DFT results

We ran r²SCAN, from the Fermi surface on RaZr4S8 (R3m) and found that its average plasma frequency ωp is 2.65 eV.

When Ca2 In1 N1 (No. 63) is calculated with r²SCAN, from the Fermi surface, the average plasma frequency ωp is 2.79 eV.

When As2 Cu4 Na1 (No. 166) is calculated with r²SCAN, from the Fermi surface, the average plasma frequency ωp is 4.17 eV.

We ran PBEsol, from the Fermi surface on Ba2Ge3Te (P21/m) and found that its average plasma frequency ωp is 3.37 eV.

We ran PBEsol, from the Fermi surface on Li1 O4 Sc3 (No. 221) and found that its average plasma frequency ωp is 5.71 eV.

When KAg5Se (Cmcm) is calculated with r²SCAN+rVV10, from the Fermi surface, the average plasma frequency ωp is 3.77 eV.

We ran r²SCAN, from the Fermi surface on Ni1 Sc1 Si3 (No. 65) and found that its average plasma frequency ωp is 4.16 eV.

We ran r²SCAN, from the Fermi surface on Rh5Sn7 (I4mm) and found that its average plasma frequency ωp is 2.93 eV.